We ran PBEsol on Na2Ca2SbBi (P4mm) and found that its formation energy from the elements is -0.63 eV/atom.